Simulation summary

Formula & Space group & Case & Method & Result \\
\hline
4H-silicon carbide & - & Be–As complex (Be$_{\mathrm{Si}}$–As$_{\mathrm{Si}}$), 4H polytype, charge -1, on the Si site with 4 C at 1.89 to 1.90 Å, atom: Be with 4 C at 1.88 to 1.91 Å, part of the defect & r²SCAN & Bader charge of Be (ground state) 1.64 e \\
TiSi2 & Cmcm & Be migration by the interstitial mechanism, axes a < c < b & r²SCAN & Bader charge of Be (at the transition state) 1.17 e; magnetic moment of Be (at the transition state) 0 μB; relaxation volume (at the transition state) 12.3 Å³; shortest Be-Si distance (at the transition state) 2.03 Å; shortest Be-Ti distance (at the transition state) 2.46 Å \\
aluminum arsenide & - & O–Be complex (O$_{\mathrm{As}}$–Be$_{\mathrm{Al}}$), charge 0, atom: Be with 3 As at 2.21 Å, part of the defect & r²SCAN & Bader charge of Be (ground state) 1.54 e \\